According to PBE+D3, Sn₃GeO₈ (Immm) has a calculated widest gap near the Fermi level of 0.791 eV and a calculated gap between filled and empty levels of 0.791 eV.
At the GGA-PBEsol level, Cd₂AlGa₃Se₈ (C2) shows an energy of formation of -0.63 eV/atom.
According to SCAN, ZnCdBi4O12 (Pm) has a calculated band gap of 0.23 eV.
At the PW91+SOC level, SnSi₂(110) (I4/mmm) (7.1 Å thick film) (remark: doubtful: the k-mesh, or the interpolation on it, may be too coarse) shows a density of states within about 0.2 eV of the Fermi level of 0.438 states/eV per atom.
At the GGA-PBE level, Cu3Se2 (P-421m) shows a density of states within about 0.2 eV of the Fermi level of 0.817 states/eV per atom.
According to r2SCAN+rVV10, a Cd_Mg (q = 0) center (site 3 of 4) in Mg₄CdSe₅ (Cm) (vs. pure elements, 30 atoms/cell) (remark: doubtful: it includes the strain energy of another functional's geometry) has a defect formation energy of 1.47 eV.
At the r2SCAN meta-GGA level, Mn₂RuPtP₂(100) (Pmn2₁) (3.6 Å thick film) shows a density of states within about 0.2 eV of the Fermi level of 0.455 states/eV per atom, a spin polarisation near the Fermi level of 4.19 % and a largest spin moment on one atom of 3.937 μB.
At the r2SCAN meta-GGA level, a Cuᵢ (q = 0) center in Si₄C₃Ge (Pmm2) (vs. pure elements, 32 atoms/cell) shows a defect formation energy of 3.00 eV.
At the GGA-PBE level, the (001) surface of GeSiO4 (P21/c) (4.7 Å film) shows a mean distance to the nearest neighbour of 1.674 Å, a distance between the film's outermost nuclei of 4.073 Å and a shortest distance between two atoms of 1.629 Å.
According to GGA-PBE, a B_C center in Ti₅C₂N₃ (R-3m) (dopant: B, 25%) has a density of states within about 0.4 eV of the Fermi level of 0.348 states/eV per atom.
At the GGA-PBE level, a v_Sn (q = 0) center (site 2 of 3) in SnSiGe₂ (P1) (vs. pure elements, 24 atoms/cell) (remark: doubtful: the cell, or its vacuum, may be too small for this result) shows a defect formation energy of 1.92 eV.
At the r2SCAN meta-GGA level, a v_Cd (q = 0) center in CdHgS₂ (R3m) (supercell size: 28 atoms) shows a mean outward shift of the defect site's first shell of neighbours of -0.121 Å and a largest shift of a host atom of 0.184 Å.
At the GGA-PBEsol level, a film with its surfaces parallel to the (100) planes of Ni₂Ag₃ (around 8 Å in thickness) shows a largest spin moment on one atom of 0.320 μB.
According to DFT-LDA, a (110) slab of indium monoantimonide (InSb) (9.2 Å thick film) (remark: doubtful: it includes the strain energy of another functional's geometry) has a surface energy of 0.54 J/m2.
At the HSE06@PBE level, an I_Br center in a sheet of Ge₂PBr (on 1 of 8 sublattice sites) shows a calculated widest gap near the Fermi level of 1.563 eV and a calculated gap between filled and empty levels of 1.563 eV.
At the GGA-PBEsol level, Cd substituting for Sc in TlScS2 (P63/mmc) (under +1% of biaxial strain in the (0001) plane, 1 in 8) shows a substitution energy of 4.54 eV.
According to GGA-PBEsol, a v_Ga (q = 0) center (site 3 of 5) in Ga₅AlN₃P₃ (P3m1) (vs. pure elements, 48 atoms/cell) (remark: doubtful) has a defect formation energy of 3.23 eV.
At the Stillinger-Weber (force field) level, a (110) slab of coloradoite (mercury(II) telluride) (14.0 Å thick film) shows a surface energy of 0.42 J/m2.
According to GGA-PBEsol, neutral antisite vanadium on the silicon sublattice (next to 2 Nb, 5 Si and 3 V) in Nb₂VSi₆ (C222) (supercell size: 36 atoms) has a density of states within about 0.4 eV of the Fermi level of 0.405 states/eV per atom.
According to HSE06 hybrid DFT, the (110) surface of TaAs (I41md) (7.3 Å film) has a work function of 4.22 eV.
According to PET-OMat-S (machine-learned potential), CoNiAl₂(001) (P2₁) (4.6 Å thick film) has a surface energy of 1.78 J/m2.
According to GGA-PBEsol, CrTaC₂(10-10) (R-3m) (4.4 Å thick film) has a density of states within about 0.2 eV of the Fermi level of 0.477 states/eV per atom, a spin polarisation near the Fermi level of 16.10 % and a largest spin moment on one atom of 1.254 μB.
According to RPBE, Cd₂Hg₂SeTe₃ (R3m) has a calculated band gap of 0.00 eV.
At the GGA-PBEsol level, BaRu₂P₂(101) (I4/mmm) (7.6 Å thick film) shows a work function of 4.34 eV.
At the GGA-PBE level, the (010) surface of Pb2O3 (P21/c) (5.8 Å film) shows a mean distance to the nearest neighbour of 2.150 Å, a distance between the film's outermost nuclei of 5.002 Å and a shortest distance between two atoms of 2.059 Å.
According to GGA-PBE, a freestanding sheet of WMoSe₄ has an ionization energy of 5.21 eV.
At the rev-vdW-DF2 level, a sheet of MnFeSe2 (P-4m2) (4 layers) shows a net moment of 0.66 μB/atom.
According to GGA-PBE, a film with its surfaces parallel to the (100) planes of indium monobismuthide (InBi) (around 10 Å in thickness) has a density of states within about 0.2 eV of the Fermi level of 0.392 states/eV per atom.
According to MS2, B2 caesium bromide has a volume of 40.6 Å³/atom.
According to HSE06@PBE, Pb5S3Se2 (C2/m) has a calculated widest gap near the Fermi level of 0.720 eV and a calculated gap between filled and empty levels of 0.720 eV.
At the GGA-PBEsol level, a v_Hf (q = 0) center (site 2 of 2) in Hf₃ZrO₈ (I-42m) (supercell size: 24 atoms) shows a mean outward shift of the defect site's first shell of neighbours of 0.275 Å and a largest shift of a host atom of 0.368 Å.
At the HSE06@PBE level, a neutral Si-on-Sn antisite (6-fold site) in Sn3Ge2SiN8 (C2/m) (28-atom cell) shows a calculated widest gap near the Fermi level of 2.308 eV and a calculated gap between filled and empty levels of 2.308 eV.